{"formula": "bond scission of adsorbed CH₂C that gives CHC* and H* on rhodium (100)", "xc": "r2SCAN+rVV10//rev-vdW-DF2", "remark": "the same calculation in rev-vdW-DF2 missed its lab check", "energy barrier for the surface reaction from the adsorbed initial state [eV]": 0.45}
{"formula": "α-cristobalite SiO₂(101) with a single-silanol density of 4.9 nm⁻²", "case": "band of the O-H stretch of weakly hydrogen-bonded OH bonded to Si (the higher in wavenumber of 2 such; 4 modes per cell) at the reacting site after the step O-MoOCl3* + H2O → O-MoOCl2(OH)* + HCl (earlier: MoOCl4 binds at O-H and loses Cl as HCl), simulation cell of 1.6 nm²", "xc": "r2SCAN+rVV10", "remark": "such values missed their lab check in r2SCAN+rVV10; the product may have lower forms; rough for a hydrogen-bonded group", "anharmonicity-corrected wavenumber (Morse model) [cm^-1]": 3531}
{"formula": "β-Si₃N₄(0001), 6.0 nm⁻² NH₂ + 6.0 nm⁻² NH, + 5.3 nm⁻² HCl", "case": "one impact of a neutral 25 eV Ar atom, incident along the normal, on a line that passes 1.56 Å from Cl 2.5 Å above the top and 0.60 Å from H 0.7 Å above the top, slab at 0 K, depths below the host's highest atom, negative above it", "xc": "r2SCAN molecular dynamics", "remark": "one trajectory, not a mean", "rise in potential energy 426.2 fs into the simulation [eV]": 8.41, "rise in potential energy 467.1 fs into the simulation [eV]": 8.90, "rise in potential energy 507.8 fs into the simulation [eV]": 8.36}
{"formula": "3C-SiC", "sg": "F4̄3m, No. 216", "case": "complex formed by a carbon-on-silicon antisite and an oxygen dopant on a carbon site, 3C polytype, charge +1, spin 1/2, about C3v symmetry, nucleus: Si with 4 C at 1.87 to 1.92 Å, 2.67 Å from the atom with the most spin, mean of 3 alike", "xc": "HSE06", "remark": "the isotropic part lacks core polarization", "Fermi-contact hyperfine coupling a for silicon-29 [MHz]": -49.5, "²⁹Si dipolar hyperfine coupling T (A∥ = a_iso + 2T) [MHz]": -3.42}